Simulation summary

crystal	symmetry	system	functional	electronic density of states near the Fermi level (within about 0.4 eV) [states/eV per atom]
TiMo5IrAg	Pmm2	Cd substituting for Ag, 1 in 4	r2SCAN+SOC	0.927
TaNb$_2$W$_2$Mo	Amm2	-	r2SCAN	0.690